Simulation summary

crystal	space group	theory	remark	ΔE_mix vs. P21/m LaCN2F and P21/m LaCN2Cl [meV atom⁻¹]
La2C2N4ClF	Pm	PET-MAD-S 1.6 (machine-learned potential)	doubtful: the cell and its end members may not have kept one structure	38.18